Computed values

Within r²SCAN, chalcopyrite CuTlSe2 is found to have a mean Bader charge (Tl) of 0.70 e, a mean Bader charge (Cu) of 0.44 e and a mean Bader charge (Se) of -0.57 e.